Computed values

SiGeS2Se2 (P1) | DFT-LDA | highest zone-centre vibration of the computed cell 530.7 cm⁻¹ | energy of mixing from GeSSe and SiSSe in the Cc structure -3.978 meV/atom
CuNi2Co (P4/mmm) | EAM (force field) | highest zone-centre vibration of the computed cell 315.3 cm⁻¹
Hf4AlPb (I422) | PET-OMat-S (machine-learned potential) | highest zone-centre vibration of the computed cell 352.7 cm⁻¹ | energy of mixing from Hf2Pb and Hf2Al in the I4/mcm structure -25.79 meV/atom
In5GaAsPSb4 (Cm) | r2SCAN meta-GGA | highest zone-centre vibration of the computed cell 294.4 cm⁻¹ | energy of mixing from In5GaAs2Sb4 and In5GaP2Sb4 in the Cm structure -0.027 meV/atom
Ca3Cd2Se4Te (Cm) | DFT (PBEsol) | highest zone-centre vibration of the computed cell 201.9 cm⁻¹
Mg5CdTe6 (Pm) | r2SCAN meta-GGA | highest zone-centre vibration of the computed cell 275.6 cm⁻¹ | energy of mixing from MgTe and CdTe in the R3m structure 0.653 meV/atom
Ag2CoSnS4 (I-42m), +0.8% biaxial strain in the (100) plane | HSE06 hybrid DFT | highest zone-centre vibration of the computed cell 358.3 cm⁻¹ | largest spin moment on one atom 2.594 μB | energy relative to the unstrained cell 0.465 meV/atom | mean in-plane stress, positive in tension 0.405 GPa
CaTlSCl (R3m) | rVV10 | highest zone-centre vibration of the computed cell 251.2 cm⁻¹
Fr4K2IBr5 (Cm) | r2SCAN meta-GGA | highest zone-centre vibration of the computed cell 122.2 cm⁻¹ | energy of mixing from Fr2KI3 and Fr2KBr3 in the P-3m1 structure 2.882 meV/atom
ZrTiS6 (Pm) | rVV10 | highest zone-centre vibration of the computed cell 533.7 cm⁻¹ | energy of mixing from ZrS3 and TiS3 in the P21/m structure 14.62 meV/atom
Ta5NbAs2P4 (P1) | r2SCAN meta-GGA | highest zone-centre vibration of the computed cell 404.2 cm⁻¹ | energy of mixing from Nb3AsP2 and Ta3AsP2 in the Fdd2 structure -0.816 meV/atom
indium(III) selenide (In2Se3) (Cm) | HSE06+D3(BJ) | highest zone-centre vibration of the computed cell 226.2 cm⁻¹
stannite Ag2ZnGeSe4 | r2SCAN meta-GGA | highest zone-centre vibration of the computed cell 271.3 cm⁻¹
Cu2ZnSnSeS3 (Cm) | HSE06 hybrid DFT | highest zone-centre vibration of the computed cell 331.6 cm⁻¹ | energy of mixing from Cu2ZnSnS4 and Cu2ZnSnSe4 in the P-42m structure 5.057 meV/atom
In4SOTe4 (Imm2) | MACE-MPA-0+D3(BJ) (machine-learned potential) | highest zone-centre vibration of the computed cell 593.6 cm⁻¹
InGa2AlO6 (P1) | PBE0 | highest zone-centre vibration of the computed cell 770.2 cm⁻¹ | energy of mixing from In3AlO6 and Ga3AlO6 in the R-3 structure 25.58 meV/atom